Simulation summary

r2SCAN meta-GGA run on cubic Ru9Zn7Sb8 (space group Fm-3m, No. 225) finished: real part of the dielectric function at 633 nm = 12, imaginary permittivity ε″ at 633 nm = 11
r2SCAN meta-GGA run on Sc4PdAg2Ga (space group R-3m) finished: real part of the dielectric function at 633 nm = -0.32, imaginary permittivity ε″ at 633 nm = 10